DFT-r2SCAN run on Mg3MoN4 [C2/m] finished: nearest-neighbour bond length d(Mo–N) = 1.84 Å, nearest-neighbour bond length d(Mg–N) = 2.05 Å
r2SCAN+rVV10 run on Sb3Te2S [P-3m1] finished: minimum Sb–Sb interatomic distance = 2.88 Å, nearest-neighbour bond length d(Sb–S) = 2.92 Å, nearest-neighbour bond length d(Sb–Te) = 2.97 Å
DFT-r2SCAN run on BiKLi6O6 [R-3m] finished: nearest-neighbour bond length d(Li–O) = 1.94 Å, nearest-neighbour bond length d(Bi–O) = 2.13 Å, nearest-neighbour bond length d(K–Li) = 3.01 Å
r2SCAN+U run on Ag2CuFeO4 [P2/m] finished: nearest-neighbour bond length d(Cu–O) = 2.00 Å, nearest-neighbour bond length d(Fe–O) = 2.02 Å, nearest-neighbour bond length d(Ag–O) = 2.07 Å
r2SCAN+U run on Co3Fe4O24P6 [P-1] finished: nearest-neighbour bond length d(P–O) = 1.49 Å, nearest-neighbour bond length d(Fe–O) = 1.87 Å, nearest-neighbour bond length d(Co–O) = 2.00 Å
r2SCAN+U run on CaFe3O(PO4)3 [P21/m] finished: nearest-neighbour bond length d(P–O) = 1.52 Å, nearest-neighbour bond length d(Fe–O) = 1.87 Å, nearest-neighbour bond length d(Ca–O) = 2.39 Å
r2SCAN+rVV10 run on SbSe2 [C2/m] finished: minimum Se–Se interatomic distance = 2.37 Å, nearest-neighbour bond length d(Sb–Se) = 2.60 Å
DFT-r2SCAN run on LaBiV2O8 [I-4m2] finished: nearest-neighbour bond length d(V–O) = 1.71 Å, nearest-neighbour bond length d(Bi–O) = 2.42 Å, nearest-neighbour bond length d(La–O) = 2.44 Å